formula, system, theory, remark, result
oxygen vacancy in amorphous In2O3, "realization no. 6 of the 180-atom cell, electron chemical potential at the CBM, atomic reference ½O2", DD-PBE0, a learned potential made the glass; not checked against measurements; the highest saddle's energy is only estimated; corrected for the glass's own relaxation, lowest formation energy plus long-range migration barrier (charge +2) 2.92 eV
anatase TiO2 with 1 Ba for Ti and 2 Ta for Ti in 8 formula units, "lowest arrangement found, stress-free, space group P2, the ideal anatase cell's axes a ≤ b", GGA-PBEsol, the same calculation in r2SCAN+rVV10 missed its lab check, soft-mode frequency along a 104 cm-1; soft-mode frequency along b 104 cm-1; soft-mode frequency along c 251 cm-1; soft-mode share of the ionic permittivity along a 0.17; soft-mode share of the ionic permittivity along b 0.17; soft-mode share of the ionic permittivity along c 0.33
"bare CoSi2(111), ending in a Si-Co-Si trilayer", "F atom (bonded to C; one of 6 alike) of intact adsorbed hexafluoroacetylacetone (enol), coverage 0.91 per nm²", PBEsol ΔSCF on r²SCAN+rVV10 geometries, "its lab check passed, but had no case like this", "core-level F 1s binding energy (from the Fermi level, calibrated to one measured line) 687.12 eV"
"wz-AlN:In,La with 4.17% In and 4.17% La as percentages of all cation sites", "single-domain, fully relaxed Al44In2La2N48 supercell, one special quasi-random structure", r²SCAN, not checked against measurements, "piezoelectric constant e33 1.42 C/m²; piezoelectric constant e31 -0.56 C/m²; piezoelectric constant e15 -0.39 C/m²; piezoelectric constant e31,f of a clamped film -0.99 C/m²"